PET-OMat-S (machine-learned potential) gives Al3Ga3As2Sb4 in C222, No. 21 a longitudinal speed of sound in a polycrystal of 4.488 km/s, a transverse speed of sound in a polycrystal of 2.624 km/s and an elastic Debye temperature of 285.6 K.

PBE predicts that the (100) surface of Ba2Sb in I4/mmm, No. 139 (5.3 Å thick film) has a work function of 2.01 eV.

PBE predicts that Ge3N4 in P31c has a lattice constant a of 8.330 Å and a lattice constant c of 6.025 Å. In experiments on Ge3N4 (P31c), a = 8.196, c = 5.93 Å (α).

SevenNet-l3i5 (machine-learned potential) predicts that Ge2Sn3SiN8 in C2 has a bulk modulus of 147 GPa.

PBE gives fcc silver a mean Fermi velocity of 13.88 10⁵ m/s.

PET-OMAD-S (machine-learned potential) predicts that neutral Vac_N (next to 1 Al) in Y2Sc3AlN6 in Cm, No. 8 (vs. pure elements, 36 atoms/cell) has a formation energy of 3.76 eV.

PBEsol gives the (100) surface of SrCaTi2O6 in I-42m, No. 121 (10.8 Å thick film) a mean distance to the nearest neighbour of 1.972 Å, a distance between the film's outermost nuclei of 10.02 Å and a shortest distance between two atoms of 1.759 Å.

PBEsol predicts that the (100) surface of SrCu2Sb2 in P4/nmm, No. 129 (9.0 Å thick film) has a work function of 4.06 eV.